{"compound": "Mg2Co", "space_group": "I4/mcm", "method": "r2SCAN meta-GGA", "colour CIELAB (L*)": 79, "colour CIELAB (a*)": -1, "colour CIELAB (b*)": 0.00, "colour CIELAB (C*)": 1}